First-principles data

compound, symmetry, case, functional, remark, result
Ta3Mo2, I4/mmm, -, OFR2, -, density of states within about 0.4 eV of the Fermi level 0.895 states/eV per atom
hexagonal Co₃Ru₃Ge₂Si, "P-62m, No. 189", -, optB88-vdW, -, density of states within about 0.4 eV of the Fermi level 1.159 states/eV per atom; spin polarisation near the Fermi level -44.46 %; largest spin moment on one atom 1.386 μB
Ta8Nb2C7S, C2/m, middle pair, r²SCAN+SOC, -, density of states within about 0.4 eV of the Fermi level 0.346 states/eV per atom
orthorhombic TaWV₂S₈, "Pmm2, No. 25", "Fe-for-vanadium substitution (site 1 of 2), 1/4 substitution", rVV10, -, density of states within about 0.4 eV of the Fermi level 0.384 states/eV per atom; spin polarisation near the Fermi level 0.44 %; net spin moment of the cell 0.940 μB; largest spin moment on one atom 0.557 μB
rhombohedral La₃ScO, "R-3m, No. 166", "N-for-O substitution, 1/7 substitution", HSE06, -, density of states within about 0.4 eV of the Fermi level 0.773 states/eV per atom
Ba2ScPbO6, Fm-3m, "neutral C interstitial, 30-atom cell", PBEsol, "doubtful: the average over energy may be far from the value at the Fermi level itself, and can even change the other way", density of states within about 0.4 eV of the Fermi level 0.089 states/eV per atom
tetragonal YScAgCu, "P4mm, No. 99", "Pd-for-Cu substitution, 1/8 substitution", r²SCAN+SOC, -, density of states within about 0.4 eV of the Fermi level 0.715 states/eV per atom
monoclinic Au₅Ag₅Al₂, "C2/m, No. 12", -, SCAN+rVV10, -, density of states within about 0.4 eV of the Fermi level 0.275 states/eV per atom
tetragonal Ca₂PdIn, "P4/mmm, No. 123", "Pb-for-In substitution, 1/8 substitution", r2SCAN, -, density of states within about 0.4 eV of the Fermi level 0.472 states/eV per atom
rhombohedral ordered Si₀.₅Ge₀.₂₅Sn₀.₂₅, "R-3m, No. 166", -, HSE06, -, density of states within about 0.4 eV of the Fermi level 0.018 states/eV per atom
tetragonal Ta₄NiP, "P4/mcc, No. 124", -, rMS-RPBEl, -, density of states within about 0.4 eV of the Fermi level 0.708 states/eV per atom
trigonal PtSeTe, "P3m1, No. 156", "Fe-for-Pt substitution (site 2 of 4), 6.25% Fe-doped", PBEsol, -, density of states within about 0.4 eV of the Fermi level 0.381 states/eV per atom; net spin moment of the cell 0.000 μB; largest spin moment on one atom 0.000 μB
monoclinic Co₆Hf₂ZrSi₆, "C2/m, No. 12", "Fe-for-Co substitution (site 2 of 2), 1/12 substitution", r²SCAN+SOC, -, density of states within about 0.4 eV of the Fermi level 0.472 states/eV per atom
Hf5TiN5, C2/m, "neutral N vacancy (site 1 of 3), 33-atom cell", HSE06, -, density of states within about 0.4 eV of the Fermi level 0.343 states/eV per atom
orthorhombic YSc₂RhAl₃Si₂, "Amm2, No. 38", "neutral Y antisite on the Al site (site 2 of 2), 36-atom supercell", HLE17, -, density of states within about 0.4 eV of the Fermi level 0.458 states/eV per atom
hexagonal TiMo₂TaS₈, "P-6m2, No. 187", "Se-for-S substitution (site 1 of 4), 12.5% Se-doped", LDA, -, density of states within about 0.4 eV of the Fermi level 0.312 states/eV per atom
hexagonal La₅Si₃O, "P6₃/mcm, No. 193", "F-for-O substitution, 1/4 substitution", r²SCAN+rVV10, -, density of states within about 0.4 eV of the Fermi level 0.583 states/eV per atom
SnGe8Si, R3m, "C substituting for Ge (site 4 of 8), 1 in 24", r²SCAN+SOC, -, density of states within about 0.4 eV of the Fermi level 0.066 states/eV per atom
orthorhombic Sc₃CAs, "Cmcm, No. 63", -, optPBE-vdW, -, density of states within about 0.4 eV of the Fermi level 0.748 states/eV per atom
triclinic Zr₇P₄, "P-1, No. 2", -, WC, -, density of states within about 0.4 eV of the Fermi level 0.697 states/eV per atom
Ta3W3Si2Ge, P-62m, -, AM05, -, density of states within about 0.4 eV of the Fermi level 0.382 states/eV per atom
monoclinic Hf₃Zr₄N₇, "C2/m, No. 12", "neutral interstitial C atom, 42-atom supercell", LDA, -, density of states within about 0.4 eV of the Fermi level 0.294 states/eV per atom
MgCu5, P6/mmm, "neutral Cu vacancy (12-fold site), 36-atom cell", r²SCAN+rVV10, -, density of states within about 0.4 eV of the Fermi level 0.325 states/eV per atom
orthorhombic RuB₂, -, "Al-for-B substitution, 1/16 substitution", r2SCAN, -, density of states within about 0.4 eV of the Fermi level 0.248 states/eV per atom